Ge(100)-p(2×2) with tilted dimers and no adsorbates, reaction Hf(NMe2)4 → Hf(NMe2)3* + NMe2* (dissociative adsorption), lateral cell area of 1.28 nm²
functional: r²SCAN+rVV10
d(Hf–Ge) at the TS (bond formed): 2.71 Å
d(N–Ge) at the TS (bond formed): 1.92 Å
d(Hf–N) at the TS (bond cleaved): 3.16 Å
lower bound on the imaginary mode frequency at the first-order saddle point: 28 1/cm